Calculations on the reaction H2O(g) → OH* + H* (dissociative adsorption; OH goes to the Ga adatom and H to the N rest atom) at an adatom and the nearest rest atom (bare Ga and bare N) on clean GaN(000-1)-(2×2) with Ga adatoms (1.05 nm² cell) with r2SCAN+rVV10 (remark: this method missed its lab check on barriers; no saddle was found) yield an activation energy from the start of the reaction path of 0.00 eV. With PBEsol ΔSCF on r2SCAN+rVV10 geometries, we obtain for an S atom (in CH3O3S, which has no bond to the surface; bonded to 3 O and C; accepting an H bond from N) of reacted MeSO3H (split into CH3O3S (with no bond to the surface) and H (on N)) on NH2/NH-terminated β-Si3N4(0001) with 6.0 NH2 nm⁻² and 6.0 NH nm⁻² (coverage 0.67 per nm²) (remark: its lab check passed, but had no case like this; other products may be lower) a S 2p3/2 BE (vs. E_vac of the adsorbate-free surface, one-point calibration to experiment) of 171.46 eV. Calculations on a surface Ru atom (bonded to 9 Ru, and to Mo of the adsorbate; 0.1 Å below the adsorbate-free surface's top heavy atom) beside intact adsorbed MoCl5 on pristine Ru(0001) (coverage 0.99 per nm²) with r2SCAN+rVV10 yield a min. Ru-Ru bond distance of 2.53 Å, a longest Ru–Ru bond of 2.74 Å and a Ru–Mo(ads) bond length of 2.47 Å. Calculations on the gas-phase dissociative electron attachment e⁻ + AlPhCl → AlCl + Ph⁻ with CCSD(T)//ωB97X-D3(BJ) (remark: not checked against measurements) yield a thermodynamic energy threshold E_thr at 0 K of 0.78 eV. With DD-PBE0, we obtain for N_O in amorphous In-Ga-Zn-O (In:Ga:Zn = 2:1:1) (at an O site originally bonded to Ga at 1.86 Å, Ga at 1.90 Å, In at 2.05 Å) (remark: a learned potential made the glass; not checked against measurements, and a related check on crystals missed; one site in one model) an O-vacancy filling reaction energy vs. ½N2 (q_empty = 0, q_filled = -1, E_F at CBM, favorable below zero) of 0.41 eV and an O-vacancy filling reaction energy vs. ½N2 (q_empty = +2, q_filled = -1, E_F at CBM, favorable below zero) of -0.30 eV. With PBEsol, we obtain for Mg2Ni3Si [R-3m] (remark: not checked against measurements) an a-axis ρ₀λ figure of merit in the constant-mean-free-path approximation of 29.1 ×10⁻¹⁶ Ω m², a resistivity–mean free path product for transport along c, constant-λ approximation of 9.08 ×10⁻¹⁶ Ω m² and a directionally averaged resistivity–mean free path product, constant-λ approximation of 16.8 ×10⁻¹⁶ Ω m². Calculations on an O atom (bonded to 4 In; 3.57 Å from the defect) at an O vacancy (charge +2; the missing O was bonded to 4 In; nearest metals In at 2.1 Å, In at 2.2 Å, In at 2.9 Å, In at 3.0 Å and In at 3.9 Å) in a-In2O3 with LAK on r2SCAN geometries (remark: such values missed their lab check; a learned potential made the glass) yield a ¹⁷O NMR quadrupolar coupling parameter C_Q of 2.74 MHz. With PBEsol ΔSCF on r2SCAN+rVV10 geometries, we obtain for an O atom (bonded to H and C, and to 2 Mo of the surface) of intact adsorbed hexafluoroacetylacetone (enol) on pristine Mo(110) (coverage 0.89 per nm²) (remark: not checked against measurements) a core-level O 1s binding-energy shift (relative to O bonded to H and C in gaseous Hhfac, after adding the adsorbate-free surface's work function) of -1.74 eV. With rev-vdW-DF2 on r2SCAN+rVV10 geometries, we obtain for one Ne atom in H12Si108 model of a-Si:H with 10% H (remark: not checked against measurements; a learned potential made the glass) an insertion energy at the most favorable site (from the gas phase, negative when bound, median across 5 cells) of 0.02 eV. With PBE0-D3(BJ)//ωB97X-D3(BJ), we obtain for the gas-phase dissociative electron attachment e⁻ + GeMe3(NH2) → GeMe3 + NH2⁻ (remark: not checked against measurements) a thermodynamic energy threshold E_thr at 0 K of 3.12 eV. Calculations on a surface O atom (bonded to Ga, Zn and In, and to Mg of the adsorbate; 1.7 Å below the adsorbate-free surface's top heavy atom) beside intact adsorbed MgCp2 on bare non-crystalline InGaZnO4 (coverage 0.86 per nm²) with PBEsol ΔSCF on r2SCAN+rVV10 geometries (remark: its lab check passed, but had no case like this; one small patch, and a learned potential made the glass; partly dissociated, with a bond stretched by over 18%; at best metastable, as a reacted form is lower) yield an O 1s BE (vs. E_vac of the adsorbate-free surface, one-point calibration to experiment) of 536.24 eV and an O 1s chemical shift referenced to the substrate's own O 1s line of 0.15 eV. With HSE06, we obtain for Re_Al in aluminium nitride (with the pure elements as reservoirs) (remark: a hybrid suits this metal reservoir poorly; not checked against measurements) a formation energy (E_F = E_g/2) of 6.55 eV, a stable charge state q at midgap E_F of 1 e, a ΔE_f(q = +4) with the Fermi energy at the VBM of 0.70 eV, a ΔE_f(q = +3) with the Fermi energy at the VBM of 0.82 eV, a ΔE_f(q = +2) with the Fermi energy at the VBM of 1.44 eV and a ΔE_f(q = +1) with the Fermi energy at the VBM of 3.75 eV. Calculations on a Ga atom (bonded to 4 O at 1.82 to 1.91 Å) in amorphous InGaZnO_x (In/Ga/Zn molar ratio 1/3/2) (defect-free, quenched sample 3) with HSE06 on r2SCAN geometries (remark: such values missed their lab check; a learned potential made the glass; the sign means little, as η is near 1) yield a ⁷¹Ga NMR quadrupolar coupling parameter C_Q of 19.9 MHz. With transition-state theory on optB88-vdW//r2SCAN+rVV10 (no better than guessing on published processes), we obtain for the initial uptake of HfCl4 after the inhibitor 3-hexyne (100 Pa; a layer with a one-molecule gap in each cell wherever it stays) on bare TiN(100) versus amorphous SiO2 with 4.1 OH per nm² (precursor at 10 Pa) (remark: r2SCAN+rVV10 missed its lab check on sticking probabilities; first steps on ideal surfaces, not a film's selectivity; one patch of a glass that a learned potential made; the slab has a lower form; this approach missed its lab check on selectivity; uptake on TiN(100) may be too high) a log₁₀ of the uptake selectivity ratio, TiN(100) over SiO2, at 150 °C of 0.0. Calculations on the gas-phase dissociation SiH2(OMe)⁺ → SiH(OMe)⁺ + H with ωB97M-V//ωB97X-D3(BJ) (remark: not checked against measurements) yield an E_diss at 0 K of 3.71 eV. Calculations on a free-standing (110) film of 4 cation layers cut from α-PbO2-type (Pbcn) SnO2 (indexed on a 4.7 × 5.7 × 5.2 Å cell, bare) with one-shot HSE06 on r2SCAN+rVV10 orbitals and geometries (remark: not checked against measurements) yield a surface energy σ (mean of both faces) of 1.40 J m⁻², an energy with the rutile-structured bulk (P42/mnm) taken as zero of 484.0 meV per cation and a ΔE_bulk of the parent crystal vs. rutile (P42/mnm) of 59.5 meV per cation. With ωB97X-D3(BJ), we obtain for gaseous TeO3⁻ (doublet, anion of: tellurium trioxide) a distance from central Te to ligand O of 1.817 Å and a ∠O–Te–O of 111 °. Calculations on Sc on C's site in C [Fd-3m] with HSE06 (remark: not checked against measurements) yield a ZPL (e⁻ capture at q = 0) of 3.29 eV, a reorganization energy for electron capture by the q = 0 defect of 0.33 eV, a mean phonon energy ħω for electron capture at q = 0 of 82 meV, a classical barrier for nonradiative electron capture in the 0 charge state of 6.63 eV, a peak emission energy E_em for electron capture at charge 0 (if radiative) of 2.96 eV and a spectral width of the emission at T = 300 K (e⁻ capture, initial q = 0) of 0.40 eV. With harmonic transition-state theory on rev-vdW-DF2, we obtain for surface decomposition of SiH2F2* to SiH2F* + F* on the Si termination of TiSi2(111) in the C54 phase (remark: this method missed its lab check on barriers) a log10(k_f/s⁻¹) at 200 °C of 3.7, a log10(k_f/s⁻¹) at 300 °C of 5.2, a log10(k_f/s⁻¹) at 400 °C of 6.2, a log10(k_rev/s⁻¹) at 300 °C, per site at unit coverages of 7.2 and a log10 of the reaction probability per incident gas molecule at 300 °C of -7.4. Calculations on V_Sc in ScAl [Pm-3m] with LAK + defect scattering theory (remark: not checked against measurements) yield a specific residual resistivity (dilute limit) of 13.5 μΩ cm per at.%. With a collision-limit estimate on ωB97M-V//PBE0-D3(BJ), we obtain for the gas-phase reaction Ge(OH)3 → Ge(OH)2 + OH (remark: not checked against measurements) an upper limit of log10 k∞ (k∞ in s⁻¹) at 200 °C of -4.8, an upper limit of log10 k∞ (k∞ in s⁻¹) at 300 °C of -1.1 and an upper limit of log10 k∞ (k∞ in s⁻¹) at 400 °C of 1.5. Calculations on the surface reaction Al(CH3CH(CH2)CH3)3F(ads) → Al(CH3CH(CH2)CH3)2F(ads) + CH3CH(CH2)CH3(ads) on aluminum-terminated Al3Ti(110) with RPBE//rev-vdW-DF2 (remark: an earlier saddle may be higher; only an estimate, as no saddle converged) yield an intrinsic activation energy of the surface step, from the adsorbed reactant of 0.36 eV. With r2SCAN, we obtain for Al on Zn's site in zinc-blende ZnSe [F-43m] a distance between Al and its nearest neighbor Se in the +1 charge state of 2.40 Å and an off-center distance of the Al dopant, charge state +1 of 0.00 Å. With B3LYP-D4/C-PCM, we obtain for the first transition state in the aqueous cleavage of the Ti-O bond of Ti(OH)3-OTi(OH)3 (a cluster model of TiO2) by HO2⁻ (keeping its O-O bond) (3 further explicit waters, etchant at 1 mol/L, a path on which the metal first binds the new group; at this point: Ti-O forms) a Ti–O distance to the leaving group of 1.891 Å, a modulus of the imaginary frequency ω_i of 79 cm^-1, a forming Ti–O bond distance of 2.981 Å and an angle between the incoming and leaving groups at the reaction center of 74 °. Calculations on an isolated pair of neutral Ca and Ta atoms (lowest electronic state found, head-on collision, by centre-of-mass energy) with scalar-relativistic CCSD(T) (remark: not checked against measurements; lacks spin-orbit coupling, which matters here) yield a distance of closest approach r_0 at E = 3 eV of 1.956 Å, a distance of closest approach r_0 at E = 10 eV of 1.642 Å, a distance of closest approach r_0 at E = 30 eV of 1.374 Å and a distance of closest approach r_0 at E = 100 eV of 1.081 Å. With CCSD(T)//ωB97X-D3(BJ), we obtain for the gas-phase ion-pair formation e⁻ + SnH(vinyl) → SnH⁺ + C2H3⁻ + e⁻ (remark: not checked against measurements) a thermodynamic energy threshold E_thr at 0 K of 9.37 eV. Calculations on the reaction O-SiH3* + N2H4 → O-SiH2(NHNH2)* + H2 (co-reactant's ligand exchange; following O-H* + SiH3(NiPr2) → O-SiH3* + HNiPr2; the grafted Si is bonded to one O of the surface) on OH-terminated α-cristobalite SiO2(101), 4.9 single SiOH/nm² (1.63 nm² cell) with transition-state theory on HSE06-D3(BJ)//r2SCAN+rVV10 (remark: r2SCAN+rVV10 missed its lab check on barriers; a higher saddle may lie on the way) yield a log10[k(300 °C)/s⁻¹], starting from the adsorbed state of 0.1 and a log10[k(400 °C)/s⁻¹], starting from the adsorbed state of 1.8. With ωB97M-V//ωB97X-D3(BJ), we obtain for gaseous (COF)2 (name: oxalyl fluoride) (remark: not checked against measurements) an EA_vert of 0.79 eV and a first VDE of the corresponding monoanion of 2.09 eV. With ωB97M-V//r2SCAN+rVV10, we obtain for the reaction Ge-H* + SiH4 → Ge-SiH3* + H2 on H-passivated Ge(100)-2×1 with each dimer atom bonded to one H (1.28 nm² cell) (remark: not checked against measurements; other bonds change too) a ΔE_rxn (separated reactants → adsorbed products) of -0.28 eV, a ΔE_rxn (separated reactants → separated products) of -0.23 eV and an E_des of the gaseous product of 0.04 eV. Calculations on gaseous TiCl3(NEt2)⁻ (doublet, anion of: trichloro(diethylamido)titanium) with ωB97X-D3(BJ) yield a net Hirshfeld charge on the Ti atom of 0.30 e, a net charge on each Cl atom from Hirshfeld population analysis of -0.34 e, a Hirshfeld charge on the NEt2 ligand of -0.27 e, a Ti Hirshfeld spin population of 0.90, a Hirshfeld spin population ρ_spin of each Cl of 0.03 and a diethylamido ligand spin population (Hirshfeld) of 0.02. With r2SCAN, we obtain for a Ga atom (bonded to 4 O; 3.38 Å from the defect) at an O vacancy (charge 0; the missing O was bonded to 1 Ga and 2 Zn; nearest metals Ga at 1.5 Å, Zn at 1.7 Å, Zn at 1.7 Å, Zn at 3.4 Å and Zn at 3.4 Å) in amorphous InGaZnO_x (In/Ga/Zn molar ratio 1/1/4) (remark: such values missed their lab check; a learned potential made the glass; the sign means little, as η is near 1) a ⁷¹Ga NMR quadrupolar coupling parameter C_Q of -8.3 MHz and a quadrupolar asymmetry of 0.94. Calculations on a two-atom system of uncharged Ga and Bi in free space (lowest electronic state found, head-on collision, by centre-of-mass energy) with scalar-relativistic CCSD(T) (remark: not checked against measurements; lacks spin-orbit coupling, which matters here) yield a distance of closest approach r_0 at E = 1 eV of 2.019 Å, a distance of closest approach r_0 at E = 3 eV of 1.885 Å, a distance of closest approach r_0 at E = 10 eV of 1.669 Å, a distance of closest approach r_0 at E = 30 eV of 1.432 Å and a distance of closest approach r_0 at E = 100 eV of 1.164 Å.